Calculated properties

compound; case; theory; remark; result
4H-silicon carbide; Re atom occupying a Si lattice site, 4H polytype, charge +2, spin 1/2, on the quasi-cubic site of Si, about C1 symmetry, nucleus: Si with 4 C at 1.86 to 1.92 Å, 3.11 Å from the atom with the most spin, mean of 3 alike; HSE06 hybrid DFT; -; "Voronoi atomic spin population ρ 0.022 electrons; l = 0 projected spin population in the atom's PAW sphere 0.005 electrons; p contribution to the site's PAW-sphere spin magnetisation 0.012 electrons; integrated d spin density inside the atomic PAW sphere 0.001 electrons"
m-hafnia; Ti atom occupying a Hf lattice site paired with a Si atom occupying a Hf lattice site, charge +1, spin 1/2, about C1 symmetry, nucleus: Hf with 7 O at 2.01 to 2.35 Å, 2.35 Å from the atom with the most spin; DD-PBE0 on HSE06 geometries; a lower, rearranged state exists; Voronoi atomic spin population ρ -0.013 electrons